4H-silicon carbide (P6₃mc, no. 186), defect pair of a boron-on-carbon substitution and a phosphorus-on-silicon substitution, 4H polytype, charge 0, on the C site with 4 Si at 1.89 Å and the Si site with 4 C at 1.88 to 1.89 Å, atom: P with 3 C at 1.84 Å and 1 B at 1.85 Å, part of the defect by r²SCAN → Bader charge of P (ground state) 1.37 e